Computed values

According to N12, orthorhombic RhNiAg4 [#47] has a density of states within about 0.2 eV of the Fermi energy of 0.757 states/eV per atom, a degree of spin polarisation around EF of -19.05 % and a maximum local spin moment of 0.470 Bohr magnetons.